a-Al<sub>2</sub>O<sub>3</sub> covered by Ti<sub>3</sub>Nb; r²SCAN (remark: a learned potential made the glass; this method failed a lab check: effective work function on HfO₂); effective work function 3.75 eV
a-SiO<sub>2</sub> covered by Mo<sub>3</sub>Nb; r²SCAN (remark: a learned potential made the glass); effective work function 4.08 eV; vacuum WF of the gate electrode with the dielectric removed 3.98 eV; unrelaxed work of separation 1.98 J/m2
a-SiO<sub>2</sub> covered by Ni<sub>3</sub>Pt; r²SCAN (remark: a learned potential made the glass); effective work function 4.51 eV; vacuum WF of the gate electrode with the dielectric removed 4.74 eV; unrelaxed work of separation 0.681 J/m2
a-SiO<sub>2</sub> covered by Pb<sub>3</sub>Mo; r²SCAN (remark: a learned potential made the glass); effective work function 3.88 eV; vacuum WF of the gate electrode with the dielectric removed 3.92 eV; unrelaxed work of separation 0.041 J/m2
Ni3V on amorphous ZrO2; r²SCAN (remark: a learned potential made the glass; this method failed a lab check: effective work function on HfO₂); effective work function 4.34 eV
Tc3W on amorphous ZrO2; r²SCAN (remark: a learned potential made the glass; this method failed a lab check: effective work function on HfO₂); effective work function 4.21 eV
IrPt on amorphous SiO2; r²SCAN (remark: a learned potential made the glass); effective work function 5.03 eV; vacuum WF of the gate electrode with the dielectric removed 5.37 eV; unrelaxed work of separation 0.358 J/m2
a-ZrO<sub>2</sub> covered by TaTc; r²SCAN (remark: a learned potential made the glass; this method failed a lab check: effective work function on HfO₂); effective work function 4.01 eV
a-ZrO<sub>2</sub> covered by Hf<sub>3</sub>Ag; r²SCAN (remark: a learned potential made the glass; this method failed a lab check: effective work function on HfO₂); effective work function 3.72 eV
Hf3In on amorphous HfO2; r²SCAN (remark: a learned potential made the glass; this method failed a lab check: effective work function on HfO₂); effective work function 3.58 eV
a-ZrO<sub>2</sub> covered by CuTa; r²SCAN (remark: a learned potential made the glass; this method failed a lab check: effective work function on HfO₂); effective work function 3.97 eV
a-SiO<sub>2</sub> covered by Al<sub>3</sub>Ti; r²SCAN (remark: a learned potential made the glass); effective work function 3.87 eV; vacuum WF of the gate electrode with the dielectric removed 4.08 eV; unrelaxed work of separation 0.797 J/m2